compound	system	functional	remark	quadrupole coupling constant C_Q of ¹¹⁵In [MHz]
amorphous indium gallium zinc oxide with an atomic ratio of In:Ga:Zn = 2:2:1	In atom (bonded to 6 O at 2.11 to 2.54 Å), defect-free, quenched sample 3	HSE06 on r2SCAN geometries	such values missed their lab check, which had only other elements; a learned potential made the glass	-122